Simulation summary

When cubic CdS(100) on BaB₂Se₆(001) is calculated with r2SCAN+rVV10, the work of interfacial separation is 0.286 J/m^2, the minimum atom–atom distance between film and substrate is 2.84 angstrom and the interfacial dipole shift is 0.439 eV. When Pm-3m VTc(110) on R32 Ni3S2(10-11) is calculated with r2SCAN+rVV10, the work of interfacial separation is 3.23 J/m^2, the minimum atom–atom distance between film and substrate is 2.30 angstrom and the ΔΦ (VTc relative to Ni₃S₂) is 0.219 eV. We ran r2SCAN+rVV10 on LaOCl(001) on BaO(100) and found that its work of interfacial separation is 0.326 J/m^2, its minimum atom–atom distance between film and substrate is 3.30 angstrom and its interfacial dipole shift is 0.161 eV. We ran r2SCAN+rVV10 on Au(111) on FeP₂(001) (remark: this method failed a lab check: work of separation) and found that its work of interfacial separation is 2.17 J/m^2. When AgInSe₂(101) on RbNdS₂(0001) is calculated with r2SCAN+rVV10, the work of interfacial separation is 0.203 J/m^2, the minimum atom–atom distance between film and substrate is 3.34 angstrom and the interfacial dipole shift is 2.45 eV. We ran r2SCAN+rVV10 on Fm-3m Ir(100) on P4/nmm BaZrN2(001) (remark: this method failed a lab check: work of separation) and found that its work of interfacial separation is 1.81 J/m^2. When Al(110) on trigonal La₂O₃(011̄1) is calculated with r2SCAN+rVV10 (remark: this method failed a lab check: work of separation), the work of interfacial separation is 1.09 J/m^2. When ZrC(100) on CoGa(110) is calculated with r2SCAN+rVV10, the work of interfacial separation is 2.24 J/m^2, the minimum atom–atom distance between film and substrate is 1.97 angstrom and the ΔΦ (ZrC relative to CoGa) is -0.839 eV. We ran r2SCAN+rVV10 on Ir₄Si₅(001) on ZrSi₂(010) and found that its work of interfacial separation is 3.35 J/m^2, its minimum atom–atom distance between film and substrate is 2.40 angstrom and its ΔΦ (Ir₄Si₅ relative to ZrSi₂) is 0.709 eV. We ran r2SCAN+rVV10 on BaO(100) on VFeSb(110) and found that its work of interfacial separation is 1.21 J/m^2, its minimum atom–atom distance between film and substrate is 1.76 angstrom and its interfacial dipole shift is -2.95 eV. We ran r2SCAN+rVV10 on Fm-3m Al(100) on Aem2 Ta3S2(010), fit 2 and found that its work of interfacial separation is 0.552 J/m^2, its minimum atom–atom distance between film and substrate is 2.32 angstrom and its ΔΦ (Al relative to Ta₃S₂) is -0.632 eV. We ran r2SCAN+rVV10 on Au(111) on YZn(111) and found that its work of interfacial separation is 3.16 J/m^2, its minimum atom–atom distance between film and substrate is 2.64 angstrom and its ΔΦ (Au relative to YZn) is 2.72 eV. We ran r2SCAN+rVV10 on hexagonal BN(0001) on Mg₄Ta₂O₉(0001) and found that its work of interfacial separation is 0.519 J/m^2, its minimum atom–atom distance between film and substrate is 2.48 angstrom and its interfacial dipole shift is -0.620 eV. When CdZnTe₂(100) [zincblende (110)] on MoSe₂(0001) is calculated with r2SCAN+rVV10, the work of interfacial separation is 0.219 J/m^2, the minimum atom–atom distance between film and substrate is 3.48 angstrom and the interfacial dipole shift is -0.0281 eV. We ran r2SCAN+rVV10 on rhombohedral InSe(0001) on CaCrO₄(100) and found that its work of interfacial separation is 0.268 J/m^2, its minimum atom–atom distance between film and substrate is 3.03 angstrom and its interfacial dipole shift is -0.0303 eV. When P42/mnm SnO2(100) on Fm-3m Na2O(111) is calculated with r2SCAN+rVV10, the work of interfacial separation is 0.723 J/m^2, the minimum atom–atom distance between film and substrate is 2.23 angstrom and the interfacial dipole shift is 2.92 eV. When SrS(100) on PbZrO₃(001) is calculated with r2SCAN+rVV10, the work of interfacial separation is 1.74 J/m^2, the minimum atom–atom distance between film and substrate is 2.61 angstrom and the interfacial dipole shift is 0.269 eV. We ran r2SCAN+rVV10 on As₂O₅(100) on NaTmS₂(101̄4) and found that its work of interfacial separation is 1.07 J/m^2, its minimum atom–atom distance between film and substrate is 1.74 angstrom and its interfacial dipole shift is 1.18 eV. When SrZn₂As₂(0001) on GaAs(111)B, fit 2 is calculated with r2SCAN+rVV10, the work of interfacial separation is 1.44 J/m^2, the minimum atom–atom distance between film and substrate is 2.44 angstrom and the interfacial dipole shift is 0.330 eV. When ZnSe(111)A on CdBr₂(0001) [4H polytype] is calculated with r2SCAN+rVV10, the work of interfacial separation is 0.280 J/m^2, the minimum atom–atom distance between film and substrate is 3.13 angstrom and the interfacial dipole shift is 0.465 eV. We ran r2SCAN+rVV10 on Fm-3m BaS(100) on Fm-3m KCl(100) and found that its work of interfacial separation is 0.595 J/m^2, its minimum atom–atom distance between film and substrate is 3.18 angstrom and its interfacial dipole shift is 0.113 eV. When I4/mmm Bi2O2Te(112) on Pnma GeS(100) is calculated with r2SCAN+rVV10, the work of interfacial separation is 0.440 J/m^2 and the minimum atom–atom distance between film and substrate is 3.05 angstrom. When TaN(101̄0) [P6̄2m] on Ca₃VN₃(010) is calculated with r2SCAN+rVV10 (remark: this method failed a lab check: work of separation), the work of interfacial separation is 2.85 J/m^2. When Li(110) on LaPb₃(110), fit 2 is calculated with r2SCAN+rVV10, the work of interfacial separation is 1.52 J/m^2, the minimum atom–atom distance between film and substrate is 2.84 angstrom and the ΔΦ (Li relative to LaPb₃) is -0.745 eV.